Computed values

- zeta′-Au5Sn, sheared by +4.5% between the [0001] and [1-100] axes: revTPSS (remark: doubtful) strain energy 4.385 meV per atom
- Cs2ScI5 [#123], under uniaxial strain of +0.75% in the [001] direction: LAK strain energy 0.240 meV per atom, σ (uniaxial, tension positive) 0.226 GPa
- Ba2MgUO6 [#225], +3% (111) biaxial strain, out-of-plane dimension fixed: r2SCAN+SOC strain energy 21.37 meV per atom, average in-plane normal stress (+ tensile, − compressive) 7.229 GPa
- TiPd2Ag4 [C2/m], -1% uniaxial strain along [010]: EAM (force field) (remark: doubtful: it relaxed to a cell whose proportions differ from the given one's by over 8%) strain energy 0.241 meV per atom, σ (uniaxial, tension positive) -0.459 GPa